Q: What does PET-OMAD-S (machine-learned potential) give for Hg₃Mg₄Se₃Te₄ (space group R3m)?
A: The bulk modulus K is 40 GPa.

In experiments on In (I4/mmm), the density is 7.3 g/cm³ (face-centred tetragonal, 293.2 K).
Q: What does r2SCAN give for indium (space group I4/mmm)?
A: The D_calc is 7.239 g/cm3.